Calculated properties

r2SCAN+rVV10 run on isolated slab with 6 metal-atom layers built from bulk P21/c HfO2 in the (-111) orientation, bare, doped with 1 La for Hf and 1 F for O per 44 Å² cell, dopants in the middle layers (remark: not checked against measurements) finished: mean change on doping in the bond vectors of cation layer 1, counted from the surface, mean of both faces = 0.01 Å, mean change on doping in the bond vectors of cation layer 2, counted from the surface, mean of both faces = 0.06 Å, mean change on doping in the bond vectors of cation layer 3, counted from the surface, mean of both faces = 0.17 Å
r2SCAN+rVV10 run on a free-standing (001) film of 6 cation layers cut from monoclinic (P21/c) HfO2, 2×1 cell, bare, doped with 2 N for O and 1 O vacancy per 53 Å² cell, dopants in the middle layers (remark: not checked against measurements) finished: mean change on doping in the bond vectors of cation layer 1, counted from the surface, mean of both faces = 0.04 Å, mean change on doping in the bond vectors of cation layer 2, counted from the surface, mean of both faces = 0.07 Å, mean change on doping in the bond vectors of cation layer 3, counted from the surface, mean of both faces = 0.25 Å
r2SCAN+rVV10 run on substrate-free Hf0.5Zr0.5O2 film with a thickness of 6 cation layers, cut parallel to the (001) plane of the polar Pca21 crystal, polar c axis, alternate Hf and Zr layers, 1 × 2 in-plane cell, OH⁻/H⁺ passivation (2 of each, OH⁻ on the positive face, H⁺ on the negative face), 1 Ba-for-Hf substitution and 1 O vacancy per 53 Å² cell, dopants in the middle of the film (remark: not checked against measurements) finished: mean change on doping in the bond vectors of cation layer 1, counted from the polarization's positive face = 0.46 Å, mean change on doping in the bond vectors of cation layer 2, counted from the polarization's positive face = 0.43 Å, mean change on doping in the bond vectors of cation layer 3, counted from the polarization's positive face = 0.42 Å, mean change on doping in the bond vectors of cation layer 4, counted from the polarization's positive face = 0.17 Å, mean change on doping in the bond vectors of cation layer 5, counted from the polarization's positive face = 0.11 Å, mean change on doping in the bond vectors of cation layer 6, counted from the polarization's positive face = 0.05 Å
r2SCAN+rVV10 run on substrate-free ZrO2 film with a thickness of 6 cation layers, cut parallel to the (001) plane of the polar Pca21 crystal, polar along c, 1×2 in-plane supercell, 2 ion pairs adsorbed (OH⁻ on the positive side, H⁺ on the negative side), 1 substitutional beryllium on zirconium sites and 1 oxygen vacancy per 53 Å² supercell, dopants in the cation plane nearest the positive polar surface (remark: not checked against measurements; includes a lasting rearrangement of the host) finished: mean change on doping in the bond vectors of cation layer 1, counted from the polarization's positive face = 0.88 Å, mean change on doping in the bond vectors of cation layer 2, counted from the polarization's positive face = 0.13 Å, mean change on doping in the bond vectors of cation layer 3, counted from the polarization's positive face = 0.05 Å, mean change on doping in the bond vectors of cation layer 4, counted from the polarization's positive face = 0.02 Å, mean change on doping in the bond vectors of cation layer 5, counted from the polarization's positive face = 0.01 Å, mean change on doping in the bond vectors of cation layer 6, counted from the polarization's positive face = 0.01 Å
r2SCAN+rVV10 run on a free-standing (100) film of 6 cation layers cut from polar orthorhombic (Pca21) HfO2, polar axis c, 1×2 cell, bare, doped with 2 Lu for Hf and 1 O vacancy per 51 Å² cell, dopants in the outermost cation layer (remark: not checked against measurements; the doped film is only metastable) finished: average change in bond vectors upon doping, cation layer 1 counted from the surface near the dopants = 0.50 Å, average change in bond vectors upon doping, cation layer 2 counted from the surface near the dopants = 0.14 Å, average change in bond vectors upon doping, cation layer 3 counted from the surface near the dopants = 0.04 Å, average change in bond vectors upon doping, cation layer 4 counted from the surface near the dopants = 0.01 Å, average change in bond vectors upon doping, cation layer 5 counted from the surface near the dopants = 0.01 Å, average change in bond vectors upon doping, cation layer 6 counted from the surface near the dopants = 0.00 Å
r2SCAN+rVV10 run on isolated slab with 6 metal-atom layers built from bulk P21/c Hf0.5Zr0.5O2 in the (-111) orientation, Hf and Zr in alternate planes, bare, doped with 1 La for Hf and 1 interstitial H per 44 Å² cell, dopants in the outermost cation layer (remark: not checked against measurements) finished: average change in bond vectors upon doping, cation layer 1 counted from the surface near the dopants = 0.29 Å, average change in bond vectors upon doping, cation layer 2 counted from the surface near the dopants = 0.07 Å, average change in bond vectors upon doping, cation layer 3 counted from the surface near the dopants = 0.02 Å, average change in bond vectors upon doping, cation layer 4 counted from the surface near the dopants = 0.01 Å, average change in bond vectors upon doping, cation layer 5 counted from the surface near the dopants = 0.00 Å, average change in bond vectors upon doping, cation layer 6 counted from the surface near the dopants = 0.00 Å